BLYP run on In3Ga2AlN6 (Cm, No. 8), neutral Ga on the In site (Ga_In) (site 1 of 3), 36-atom supercell, elemental reference states (remark: doubtful: it includes the strain energy of another functional's geometry) finished: formation enthalpy = -1.8 eV
PBEsol run on ordered Sn0.1Si0.4Ge0.5 (I-4, No. 82), neutral H interstitial (H_i), 40-atom supercell, elemental reference states finished: formation enthalpy = 1.2 eV
rVV10 run on PbS, (001) film, about 12 Å thick finished: a-axis length = 4.174 angstrom, mean NN distance = 2.821 angstrom, vertical distance between the top and bottom atoms = 9.004 angstrom
PBEsol0 run on Pb3GeTeSe3 (Cm) (remark: doubtful: it includes the strain energy of another functional's geometry) finished: energy relative to the composition-weighted average of Ge4TeSe3 and Pb4TeSe3 in their R3m forms = -17.16 meV per atom
PBE+D3(BJ) run on Al2NP (R3m), O substituting for N, 12.5% O (remark: doubtful: the k-mesh, or the interpolation on it, may be too coarse) finished: average distance from the dopant site to its 4 nearest neighbors = 2.092 angstrom
HSE06@PBE run on Sn3PbO4, neutral Sn vacancy (site 2 of 2) in a sheet, 32-atom cell finished: calculated largest gap near E_F = 1.950 eV, calculated E_LUMO − E_HOMO = 1.716 eV
PBE run on ordered Sn0.2Si0.8C (R3m, No. 160), Ga incorporated on the Si sublattice (Ga_Si) (site 2 of 4), substitution level 1/12 (remark: doubtful) finished: total spin magnetic moment of the cell = 0.249 μB, max. atomic spin moment m_s = 0.036 μB
MACE-MPA-0 (machine-learned potential) run on Co3Cu (Pm-3m, No. 221) finished: bulk modulus B = 185 GPa
LDA run on Mo4IrPt3 (Pmm2), Ta substituting for Mo (site 4 of 4), 6.25% Ta finished: a-axis length = 2.720 angstrom, unit cell dimension b = 4.432 angstrom, c lattice constant = 9.741 angstrom, average distance from the dopant site to its 12 nearest neighbors = 2.759 angstrom, volume change per atom = 0.456 %
PBEsol run on LiMgPt4 (P-6, No. 174), neutral Pt on the Mg site (Pt_Mg), supercell of 36 atoms finished: mean radial shift ⟨Δr⟩ of the defect's first neighbours (negative if inward) = -0.020 angstrom, largest host-atom relaxation distance = 0.105 angstrom
LDA run on MgZnO2 (R3m), (11-20) surface, 8.2 Å film finished: electron affinity χ = 4.1 eV
HSE06 run on SnBiSbTe4 (R-3m, No. 166), nanosheet, thickness of 2 layers finished: calculated band gap = 0.7 eV